Simulation summary

formula  symmetry  case  theory  remark  formation energy ΔEf with the Fermi level at the center of the bandgap [eV]  favoured charge state with the Fermi energy at the middle of the band gap [e]
HfZrO4  Cmmm  Co on Zr's site, with the pure elements as reservoirs  rev-vdW-DF2 with HSE06 band edges  not checked against measurements  8.30  -2